Calculated properties

ωB97X-D3(BJ) run on homogeneous gas reaction in which Mo(CO)₅ oxidatively adds HBr to afford MoHBr(CO)₅ (remark: the path may end in a higher isomer of the product) finished: Hirshfeld charge at the Mo center of the product = 0.24 e